Calculated properties

formula, symmetry, case, functional, remark, result
monoclinic hafnium oxide, "P21/c, no. 14", "interstitial H atom adjacent to Mg substituting for Hf, charge 0, spin 1/2, about C1 symmetry, nucleus: Mg with 6 O at 2.04 to 2.31 Å and 1 H at 2.09 Å, part of the defect, 2.56 Å from the atom with the most spin", PBEsol on HSE06 geometries, this charge is never the stable one, ²⁵Mg nuclear quadrupole coupling constant -4.36 MHz; site spin magnetisation (Voronoi-cell integration) 0.002 electrons
4H-silicon carbide, -, "interstitial H atom adjacent to Mg substituting for Si, 4H polytype, charge +1, spin 1, on the quasi-cubic site of Si, about Cs symmetry, nucleus: Mg with 4 C at 2.10 to 2.16 Å, part of the defect, 2.13 Å from the atom with the most spin", PBEsol on HSE06 geometries, -, ²⁵Mg nuclear quadrupole coupling constant -0.40 MHz; site spin magnetisation (Voronoi-cell integration) 0.073 electrons
magnesium oxide, "Fm-3m, no. 225", "C substituting for O, charge +2, spin 1, about C2v symmetry, nucleus: Mg with 5 O at 1.90 to 2.16 Å and 1 C at 2.10 Å, 2.1 Å from the atom with the most spin, mean of 2 alike", HSE06, this charge is never the stable one, ²⁵Mg nuclear quadrupole coupling constant 9.28 MHz; asymmetry parameter η 0.29; site spin magnetisation (Voronoi-cell integration) 0.041 electrons; site-projected net spin of s character (PAW sphere) -0.001 electrons; atomic p spin population ρp (PAW sphere) 0.005 electrons; d-orbital spin population in the atom's PAW sphere 0.008 electrons
α-quartz SiO2, P3221, "Mg on Si's site next to interstitial F, charge -2, spin 1/2, about C1 symmetry, nucleus: Mg with 4 O at 1.89 to 2.19 Å and 1 F at 2.09 Å, part of the defect, 2.19 Å from the atom with the most spin", DD-PBE0 on HSE06 geometries, -, ²⁵Mg nuclear quadrupole coupling constant 12.9 MHz; site spin magnetisation (Voronoi-cell integration) 0.002 electrons